Calculated properties

When MgCd<sub>2</sub>Se<sub>2</sub>Te (space group P3m1, No. 156) is calculated with DFT (PBEsol), the ΔH<sub>f</sub> is -0.7 eV/atom.
When V2O5 (space group P-1) (+3% biaxial strain in the (100) plane) is calculated with PBE+D3(BJ), the strain-induced change in total energy is 17.17 meV per atom and the average in-plane normal stress (+ tensile, − compressive) is 7.202 GPa.